Computed values

r2SCAN+rVV10 run on demicheleite-(I) (bismuth sulfoiodide) finished: centroid of the occupied I 5p PDOS (E_VBM = 0) = -1.37 eV
r²SCAN run on tetragonal Mg4Rh3Zn (No. 139) finished: DOS at the Fermi level = 0.26 per eV per atom
r²SCAN run on tetragonal HfTiNbPt (No. 99) finished: bulk modulus K = 166 GPa
r²SCAN run on tetragonal MnFeRh6 (No. 123) finished: average net Bader charge per Mn atom = 0.92 e, average net Bader charge per Fe atom = 0.79 e, average net Bader charge per Rh atom = -0.28 e